We ran r2SCAN on rock salt tantalum carbide and found that its density of states within about 0.2 eV of the Fermi level is 0.296 states/eV per atom and its mean Fermi velocity is 10.17 10⁵ m/s.

We ran TPSS on IrRhCo2 (Cm) (uniaxially strained by -1% along [010]) and found that its density of states within about 0.2 eV of the Fermi level is 1.415 states/eV per atom, its mean Fermi velocity is 3.015 10⁵ m/s, its spin polarisation near the Fermi level is -2.43 % and its largest spin moment on one atom is 1.330 μB.

When CuGeO2 (P4/nmm) is calculated with RPBE, the density of states within about 0.2 eV of the Fermi level is 0.271 states/eV per atom.

We ran r2SCAN on Hf3Ti2N5 (C2/m) (+1.5% biaxial strain in the (100) plane) and found that its density of states within about 0.2 eV of the Fermi level is 0.384 states/eV per atom.

When Sb2AlNP2 (P3m1) is calculated with PBEsol, the density of states within about 0.2 eV of the Fermi level is 0.280 states/eV per atom, the shear modulus (Hill average) is 19.79 GPa, the Young's modulus (Hill average) is 53.70 GPa, the elastic constant C11 is 115.1 GPa, the elastic constant C12 is 73.12 GPa and the elastic constant C13 is 27.82 GPa.

We ran r2SCAN on RuPdNi2Si4 (Pm) and found that its density of states within about 0.2 eV of the Fermi level is 0.225 states/eV per atom.

We ran PBEsol on SrBi (Cmcm) (under an applied pressure of 1.5 GPa) and found that its density of states within about 0.2 eV of the Fermi level is 0.705 states/eV per atom and its mean Fermi velocity is 4.335 10⁵ m/s.

We ran TPSS on Ba2TiRuO6 (P4/mmm) (-1% biaxial strain in the (001) plane) and found that its density of states within about 0.2 eV of the Fermi level is 0.311 states/eV per atom and its spin polarisation near the Fermi level is 23.32 %.

When HfTa (P-3m1) is calculated with PBEsol, the density of states within about 0.2 eV of the Fermi level is 1.495 states/eV per atom and the mean Fermi velocity is 3.071 10⁵ m/s.

We ran LAK on copper antimony ditelluride (R3m) and found that its density of states within about 0.2 eV of the Fermi level is 0.302 states/eV per atom and its mean Fermi velocity is 3.725 10⁵ m/s.

When CoVO4 (Cmmm) ((100) in-plane biaxial strain of +2%, no out-of-plane cell relaxation) is calculated with PBE, the density of states within about 0.2 eV of the Fermi level is 0.561 states/eV per atom and the mean in-plane stress, positive in tension is 10.64 GPa.

We ran r2SCAN on AlB2-type titanium diboride (P6/mmm) and found that its density of states within about 0.2 eV of the Fermi level is 0.131 states/eV per atom.

When GeScSbTe4 (R3m) (-1.6% (0001) biaxial strain) is calculated with LDA (remark: doubtful), the density of states within about 0.2 eV of the Fermi level is 0.112 states/eV per atom.

We ran r2SCAN on ordered Ta0.5Nb0.5C (P4/mmm) and found that its density of states within about 0.2 eV of the Fermi level is 0.320 states/eV per atom and its mean Fermi velocity is 9.097 10⁵ m/s.

We ran PBEsol on Ti4CrAlN2 (P-6m2) (-0.5% uniaxial strain along [0001]) and found that its density of states within about 0.2 eV of the Fermi level is 0.693 states/eV per atom, its spin polarisation near the Fermi level is -6.33 %, its largest spin moment on one atom is 2.097 μB, its energy relative to the unstrained cell is 0.301 meV/atom and its uniaxial stress, positive in tension is -1.439 GPa.

We ran r2SCAN on Hf2NbCN2 (P-3m1) and found that its density of states within about 0.2 eV of the Fermi level is 0.291 states/eV per atom.

We ran PBEsol on Ti4CN3 (Pm-3m) (under an applied pressure of 5 GPa) and found that its density of states within about 0.2 eV of the Fermi level is 0.356 states/eV per atom.

When TiVMoN3 (P3m1) is calculated with PBEsol, the density of states within about 0.2 eV of the Fermi level is 0.504 states/eV per atom.

When WVS4 (P-6m2) (uniaxially strained by -1% along [1-100]) is calculated with PBE, the density of states within about 0.2 eV of the Fermi level is 0.281 states/eV per atom, the spin polarisation near the Fermi level is -38.04 % and the largest spin moment on one atom is 0.792 μB.

When cubic copper(I) telluride is calculated with revTPSS (remark: doubtful), the density of states within about 0.2 eV of the Fermi level is 0.035 states/eV per atom.

When ZrMoN2 (P-6m2) is calculated with PBEsol, the density of states within about 0.2 eV of the Fermi level is 0.543 states/eV per atom and the mean Fermi velocity is 2.469 10⁵ m/s.

When Fe2IrAl (P4/mmm) is calculated with revPBE, the density of states within about 0.2 eV of the Fermi level is 0.908 states/eV per atom, the mean Fermi velocity is 2.460 10⁵ m/s, the spin polarisation near the Fermi level is 29.20 % and the largest spin moment on one atom is 2.053 μB.

We ran LDA on CuCo2Ni (P4/mmm) and found that its density of states within about 0.2 eV of the Fermi level is 1.375 states/eV per atom, its mean Fermi velocity is 2.408 10⁵ m/s, its spin polarisation near the Fermi level is -72.80 % and its largest spin moment on one atom is 1.606 μB.

We ran LDA on α′-Ag3In (under an applied pressure of 10 GPa) (remark: doubtful) and found that its density of states within about 0.2 eV of the Fermi level is 0.271 states/eV per atom.